amorphous SiO<sub>2</sub> slab bearing 4.1 OH per square nanometer of surface, band of the bend of OH bonded to Hf and Si (one mode per cell) at the reacting site before the step O-H* + O-Hf(OH)3* → (O)2Hf(OH)2* + H2O (earlier: HfCl4 binds at O-H and loses Cl as HCl, then H2O replaces the grafted group's Cl with OH, releasing HCl (three times)), in-plane cell area of 1.5 nm² by rev-vdW-DF2 (remark: such values missed their lab check in r2SCAN+rVV10; one small patch, and a learned potential made the glass) -> harmonic wavenumber 1163 cm-1